compound, symmetry, case, functional, result
Al6 Cu1 Ru2, C2/m, +1.2% strain applied along the [100] axis, r²SCAN, "density of states within about 0.2 eV of the Fermi level 0.191 states/eV per atom; energy relative to the unstrained cell 1.202 meV/atom; uniaxial stress, positive in tension 2.370 GPa"
Au1 Cu1 In2 Sb4, P3m1, -, r²SCAN, volume 25.3 Å³ per atom
Co2 Hf1 Ni1 O6, R3, -, PBEsol, lattice constant a 4.978 Å; lattice constant c 13.30 Å; density 7.873 g/cm³; mean distance to the nearest neighbour 1.923 Å; shortest distance from Co to its first shell of neighbours 1.899 Å; longest distance from Co to its first shell of neighbours 1.984 Å
Ag1 Ca1 S2, P4/mmm, -, SevenNet-l3i5 (machine-learned potential), shear modulus (Hill average) 25.71 GPa; Young's modulus (Hill average) 68.77 GPa; elastic constant C11 110.2 GPa; elastic constant C12 69.19 GPa; elastic constant C13 34.21 GPa; elastic constant C33 138.6 GPa
Cu3 In4 Ni5, P3m1, at 8 GPa, PBEsol, volume 13.1 Å³ per atom
ordered Sn₀.₅Si₂.₅C, Pmm2, under +1.8% shear between [010] and [100], PBEsol, density of states within about 0.2 eV of the Fermi level 0.282 states/eV per atom; energy relative to the unstrained cell 0.857 meV/atom; shear stress 1.077 GPa
PbIn2Se2Te2, I-4m2, -, MACE-MPA-0 (machine-learned potential), lowest optical phonon at the zone centre (negative if imaginary) -107.0 cm⁻¹
AlTa2Nb4, C2/m, -, PET-OMat-S (machine-learned potential), formation energy -0.05 eV per atom